Computed values

Q: What does optB86b-vdW give for CaAl2O4 [P21/m]?
A: The heat of formation is -3.31 eV per atom.
As measured, CaAl2O4 (P21/c) has a formation enthalpy of -2321.3 kJ/mol, or -3.4369 eV/atom (298 K).